According to r2SCAN meta-GGA, Rh$_2$TaHf in P$\bar{1}$ (remark: doubtful: the cell and its end members may not have kept one structure) has an E$_{mix}$ (ref. TaRh and HfRh, both P21/m) of 25.27 meV/atom.